DFT results

Calculations on a polar Pca2_1 Hf$_{0.5}$Zr$_{0.5}$O$_{2}$(001) slab between two RuAl(110) electrodes held at the same potential (8 cation planes thick, ordered alloy, CsCl-type RuAl strained to fit the film, abrupt single-domain model, polarization counted from cubic fluorite, with 1/2 N added for each outermost cation at its top interface) with TASK on r²SCAN+rVV10 geometries (remark: not checked against measurements; such voltages were far off in lab checks, mostly with the wrong sign) yield a (φ$_{n}$^top − φ$_{n}$^bottom)/e at zero displacement field of -0.09 V.